Computed values

## a regular Ge-Ge bond with added 2 F near the interface of GeO2 on Ge(001), 1.1 Å into the Ge from interface 1
HISS results
remark: one site in one model; not checked against measurements
ΔE_pass (molecular F2 reference, EF at Ge midgap, negative if exothermic): -6.49 eV
passivation reaction energy (negative if exothermic) from 2 HF, releasing H2 (Fermi level at mid-gap of Ge): -0.41 eV

## zinc-blende boron nitride, S_{i}, in the most stable geometry along its diffusion pathway
DFT-PBEsol results
remark: a rival form or path lies close; not checked against measurements
V_rel (q = +2, EF = VBM): 19.7 Å3
relaxation volume ΔV_rel of the +2 charge state, Fermi energy at the conduction band edge: 20.6 Å3

## carborundum (SiC) (P6_3mc, no. 186), H_i at the (0001) single Shockley SF (3,1), 4H polytype, Zhdanov notation read towards the Si face, charge state +1
PBEsol on rescaled r2SCAN geometries (VASP) results
remark: not checked against measurements; a relaxation didn't converge; uncertain by about 0.005 eV from the potential step across the fault
ΔE_seg, lowest-energy site close to the fault middle, measured from the energetically favoured side of the polar fault, negative when bound: 0.014 eV

## an extra Y atom in hydrogenated amorphous silicon, with 10% H, charge +1, mean over cells
DFT-r2SCAN results
remark: a learned potential made the glass; a saddle is unconfirmed
M_tot at the migration TS: 0.0 Bohr magnetons
nearest-neighbour distance of Y at the migration saddle point: 2.58 angstrom
host strain energy at the saddle point of the hop: 2.53 eV